DFT results

Crystal  Symmetry  System  Method  Remark  Result  measured
La₅Th₃N₈  #166  neutral N vacancy  r²SCAN  -  change in net spin moment caused by a single vacancy 0.00 Bohr magnetons  -
Zr₇O₁₁N₂  #1  -  r²SCAN+rVV10  -  formation energy -3.44 eV/atom  -
ordered Ga₀.₈₇₅Al₀.₁₂₅P  #216  Mo-on-Ga substitution  the study of a defect in HSE06 (in r²SCAN's lattice)  -  E_C − E_D (HSE06) 1.25 eV; HSE06 defect acceptor level above the VBM 1.52 eV; distance of the deepest charge transition level from the closer band edge, calculated with HSE06 1.02 eV  -
Zr2CN  R-3m  -  r²SCAN  -  shear modulus 180 GPa; modulus of elasticity 436 GPa  -
Zr₂TiN₂  #12  S interstitial  r²SCAN  -  net cell magnetic moment change ΔM for one added S atom 0.00 Bohr magnetons  -
acanthite silver sulfide  -  -  LDA  -  formation energy -0.01 eV/atom  formation enthalpy = -33 kJ/mol (298 K)
Y2Ge  P-62m  (10-10) surface  r²SCAN  on (10−10), next to Y  r²SCAN co-adsorption energy of adjacent H₂ fragments -1.87 eV  -
RbPt₅Ge₃  #63  -  r²SCAN  -  total magnetic moment per atom 0.00 μB/atom  -